Calculated properties

formula & space group & functional & result \\
\hline
Li$_{5}$Nd$_{2}$Zn$_{3}$Sb$_{6}$ & R3m & r²SCAN & ρ$_{calc}$ 5.36 g/cm^3; energy relative to competing phases 42 meV atom⁻¹; Fermi-level density of states 0.20 per eV per atom \\
K$_{2}$Ni(SeO$_{3}$)$_{2}$ & R-3m & r²SCAN & calculated band-gap energy 3.06 eV \\